Simulation summary

* Cd3HgTe4 [P-43m, No. 215]: PBE+D3 HgTe–CdTe mixing energy (F-43m endmembers as reference) 2.817 meV per atom